Calculated properties

Compound  Symmetry  Method  Film's extinction coefficient k at 365 nm  Film's refractive index n at 365 nm
bct In  -  r²SCAN, with independent particles  3.84  0.42
AlNiGd  P6̄2m  r²SCAN, with independent particles  2.70  2.22
HfCoAl2  Cmcm  r²SCAN, with independent particles  2.30  2.52
ordered PrTe₀.₇₅Se₀.₂₅  Pm3̄m  r²SCAN, with independent particles  0.63  2.53